| crystal | symmetry | case | method | remark | relative change in volume per atom [%] |
|---|---|---|---|---|---|
| InGa₃N₄ (indium gallium nitride) | P3m1 | Mn-for-Ga substitution (site 2 of 3), Mn doping level: 16.7% | PBEsol | doubtful | -0.221 |
| Ge₃Si₃N₈ | Pm | Se-for-N substitution (site 6 of 8), on 1 of 16 sublattice sites | PBE | doubtful | 1.291 |
| Na₂ZnTaO₄ (sodium zinc tantalum oxide) | P6̄m2 | N-for-O substitution (next to 3 Ta), N doping level: 25% | r2SCAN | doubtful | -5.707 |
| GeSi3O8 | C2 | Sb substituting for Si (site 2 of 2), 1 in 6 | PBEsol | doubtful | 5.598 |